DFT results

Crystal	Symmetry	System	Theory	Remark	Result
Sn$_{2}$Li$_{7}$	#65	r²SCAN geometry, c < a < b setting	LAK + Boltzmann transport with a constant mean free path	the same calculation in r2SCAN missed its lab check; so anisotropic that a polycrystal's value can lie far from the mean	n$_{H}$(295 K) from the magnitude of the mean Hall coefficient 1.55 ×10²² cm⁻³; ratio of Hall mobility to mean free path (in nm) at 295 K 0.870 cm²/Vs
1T-Nb$_{2}$CS$_{2}$	-	at the r2SCAN equilibrium geometry	PBEsol + Boltzmann transport with a constant mean free path	the same calculation in r2SCAN missed its lab check; without dispersion, so weakly bound layers or chains may lie too far apart; so anisotropic that a polycrystal's value can lie far from the mean; numerically unsure, as it hardly conducts in one direction	n$_{H}$(295 K) from the magnitude of the mean Hall coefficient 1.34 ×10²² cm⁻³
Ga$_{4}$Ni$_{4}$Ca$_{3}$	#217	at the r2SCAN equilibrium geometry	LAK + Boltzmann transport with a constant mean free path	the same calculation in r2SCAN missed its lab check	n$_{H}$(295 K) from the magnitude of the mean Hall coefficient 1.90 ×10²² cm⁻³; ratio of Hall mobility to mean free path (in nm) at 295 K 1.46 cm²/Vs
Ni$_{2}$LaB$_{2}$C	#139	at the r2SCAN equilibrium geometry	r²SCAN + spin-orbit coupling + Boltzmann transport with a constant mean free path	the same calculation in r2SCAN missed its lab check	n$_{H}$(295 K) from the magnitude of the mean Hall coefficient 8.06 ×10²² cm⁻³; ratio of Hall mobility to mean free path (in nm) at 295 K 0.623 cm²/Vs
shandite-type Pb$_{2}$Rh$_{3}$S$_{2}$	-	at the r2SCAN equilibrium geometry	r²SCAN + spin-orbit coupling + Boltzmann transport with a constant mean free path	the same calculation in r2SCAN missed its lab check	n$_{H}$(295 K) from the magnitude of the mean Hall coefficient 1.31 ×10²² cm⁻³; ratio of Hall mobility to mean free path (in nm) at 295 K 2.12 cm²/Vs
GaAu$_{2}$	#36	relaxed using the r2SCAN functional, a the shortest axis and b the longest	PBEsol + Boltzmann transport with a constant mean free path	the same calculation in r2SCAN missed its lab check	n$_{H}$(295 K) from the magnitude of the mean Hall coefficient 1.72 ×10²² cm⁻³; ratio of Hall mobility to mean free path (in nm) at 295 K 1.47 cm²/Vs
ZnNi$_{3}$La$_{3}$	#63	r2SCAN-optimized geometry with lattice parameters a < b < c	r²SCAN + spin-orbit coupling + Boltzmann transport with a constant mean free path	the same calculation in r2SCAN missed its lab check	n$_{H}$(295 K) from the magnitude of the mean Hall coefficient 2.36 ×10²² cm⁻³; ratio of Hall mobility to mean free path (in nm) at 295 K 1.27 cm²/Vs
CaAg	Cmcm	r2SCAN structure, axes a < c < b	r²SCAN + spin-orbit coupling + Boltzmann transport with a constant mean free path	the same calculation in r2SCAN missed its lab check	n$_{H}$(295 K) from the magnitude of the mean Hall coefficient 13.0 ×10²² cm⁻³; ratio of Hall mobility to mean free path (in nm) at 295 K 0.349 cm²/Vs
Ni$_{3}$C	#167	at the r2SCAN equilibrium geometry	LAK + Boltzmann transport with a constant mean free path	the same calculation in r2SCAN missed its lab check	n$_{H}$(295 K) from the magnitude of the mean Hall coefficient 21.3 ×10²² cm⁻³; ratio of Hall mobility to mean free path (in nm) at 295 K 0.269 cm²/Vs
PtTaTe$_{5}$	#63	r2SCAN-optimized geometry with lattice parameters a < b < c	PBEsol + Boltzmann transport with a constant mean free path	the same calculation in r2SCAN missed its lab check; without dispersion, so weakly bound layers or chains may lie too far apart; so anisotropic that a polycrystal's value can lie far from the mean	n$_{H}$(295 K) from the magnitude of the mean Hall coefficient 0.715 ×10²² cm⁻³; ratio of Hall mobility to mean free path (in nm) at 295 K 2.16 cm²/Vs
Al$_{3}$Ga$_{2}$Ba$_{3}$	#194	at the r2SCAN equilibrium geometry	PBEsol + Boltzmann transport with a constant mean free path	the same calculation in r2SCAN missed its lab check	n$_{H}$(295 K) from the magnitude of the mean Hall coefficient 0.694 ×10²² cm⁻³; ratio of Hall mobility to mean free path (in nm) at 295 K 3.07 cm²/Vs
AlBaGe	#187	at the r2SCAN equilibrium geometry	r²SCAN + spin-orbit coupling + Boltzmann transport with a constant mean free path	the same calculation in r2SCAN missed its lab check; the lattice has imaginary phonons at 295 K in one or more functionals; so anisotropic that a polycrystal's value can lie far from the mean	n$_{H}$(295 K) from the magnitude of the mean Hall coefficient 5.78 ×10²² cm⁻³; ratio of Hall mobility to mean free path (in nm) at 295 K 0.481 cm²/Vs
α-AuTi	-	at the r2SCAN equilibrium geometry	r²SCAN + Boltzmann transport with a constant mean free path	this method missed its lab check; so anisotropic that a polycrystal's value can lie far from the mean	n$_{H}$(295 K) from the magnitude of the mean Hall coefficient 8.37 ×10²² cm⁻³; ratio of Hall mobility to mean free path (in nm) at 295 K 0.533 cm²/Vs
D022 Pd$_{3}$Ta	-	at the r2SCAN equilibrium geometry	PBEsol + Boltzmann transport with a constant mean free path	the same calculation in r2SCAN missed its lab check	n$_{H}$(295 K) from the magnitude of the mean Hall coefficient 3.32 ×10²² cm⁻³; ratio of Hall mobility to mean free path (in nm) at 295 K 1.25 cm²/Vs
BiCuBa	#194	at the r2SCAN equilibrium geometry	r²SCAN + Boltzmann transport with a constant mean free path	this method missed its lab check; without dispersion, so weakly bound layers or chains may lie too far apart; its Fermi surface is small, so slight doping could change this greatly; it has a gap, or nearly one, in some functional, so may be no metal; the bands' parts of the mean Hall coefficient nearly cancel, so unequal scattering could change even its sign; so anisotropic that a polycrystal's value can lie far from the mean	n$_{H}$(295 K) from the magnitude of the mean Hall coefficient 0.0135 ×10²² cm⁻³; ratio of Hall mobility to mean free path (in nm) at 295 K 4.41 cm²/Vs
tetragonal YSi$_{2}$	-	at the r2SCAN equilibrium geometry	LAK + Boltzmann transport with a constant mean free path	the same calculation in r2SCAN missed its lab check	n$_{H}$(295 K) from the magnitude of the mean Hall coefficient 5.68 ×10²² cm⁻³; ratio of Hall mobility to mean free path (in nm) at 295 K 0.874 cm²/Vs
PdLaSb	#194	at the r2SCAN equilibrium geometry	HSE06 + Boltzmann transport with a constant mean free path	the same calculation in r2SCAN missed its lab check; without dispersion, so weakly bound layers or chains may lie too far apart; its Fermi surface is small, so slight doping could change this greatly; so anisotropic that a polycrystal's value can lie far from the mean	n$_{H}$(295 K) from the magnitude of the mean Hall coefficient 0.854 ×10²² cm⁻³; ratio of Hall mobility to mean free path (in nm) at 295 K 0.467 cm²/Vs
GaZnLa	#194	at the r2SCAN equilibrium geometry	PBEsol + Boltzmann transport with a constant mean free path	the same calculation in r2SCAN missed its lab check; the mean Hall coefficient's sign depends on the scattering that is assumed	n$_{H}$(295 K) from the magnitude of the mean Hall coefficient 4.22 ×10²² cm⁻³; ratio of Hall mobility to mean free path (in nm) at 295 K 0.508 cm²/Vs
Sn$_{2}$AgLi$_{2}$	#141	at the r2SCAN equilibrium geometry	r²SCAN + Boltzmann transport with a constant mean free path	this method missed its lab check	n$_{H}$(295 K) from the magnitude of the mean Hall coefficient 0.856 ×10²² cm⁻³; ratio of Hall mobility to mean free path (in nm) at 295 K 3.30 cm²/Vs
Ni$_{12}$Zr$_{2}$P$_{7}$	#174	at the r2SCAN equilibrium geometry	PBEsol + Boltzmann transport with a constant mean free path	the same calculation in r2SCAN missed its lab check; the mean Hall coefficient's sign depends on the scattering that is assumed; so anisotropic that a polycrystal's value can lie far from the mean	n$_{H}$(295 K) from the magnitude of the mean Hall coefficient 4.46 ×10²² cm⁻³; ratio of Hall mobility to mean free path (in nm) at 295 K 0.355 cm²/Vs
YNiSn	Pnma	r2SCAN structure, axes b < a < c	r²SCAN + spin-orbit coupling + Boltzmann transport with a constant mean free path	the same calculation in r2SCAN missed its lab check; so anisotropic that a polycrystal's value can lie far from the mean	n$_{H}$(295 K) from the magnitude of the mean Hall coefficient 2.37 ×10²² cm⁻³; ratio of Hall mobility to mean free path (in nm) at 295 K 1.47 cm²/Vs
cubic LuH$_{2}$	-	at the r2SCAN equilibrium geometry	LAK + Boltzmann transport with a constant mean free path	the same calculation in r2SCAN missed its lab check	n$_{H}$(295 K) from the magnitude of the mean Hall coefficient 45.1 ×10²² cm⁻³; ratio of Hall mobility to mean free path (in nm) at 295 K 0.0995 cm²/Vs
OsY$_{3}$	#62	r²SCAN geometry, c < a < b setting	r²SCAN + spin-orbit coupling + Boltzmann transport with a constant mean free path	the same calculation in r2SCAN missed its lab check	n$_{H}$(295 K) from the magnitude of the mean Hall coefficient 0.673 ×10²² cm⁻³; ratio of Hall mobility to mean free path (in nm) at 295 K 2.33 cm²/Vs
TlAuLi$_{2}$	#216	at the r2SCAN equilibrium geometry	r²SCAN + spin-orbit coupling + Boltzmann transport with a constant mean free path	the same calculation in r2SCAN missed its lab check; the lattice has imaginary phonons at 295 K in one or more functionals	n$_{H}$(295 K) from the magnitude of the mean Hall coefficient 9.79 ×10²² cm⁻³; ratio of Hall mobility to mean free path (in nm) at 295 K 0.587 cm²/Vs